Simulation summary

When the exchange reaction TaF5(g) + AlCl3(g) → TaClF4(g) + AlCl2F(g) is calculated with CCSD(T)//ωB97X-D3(BJ) (remark: not checked against measurements), the 298 K reaction enthalpy is 4.8 kJ mol⁻¹.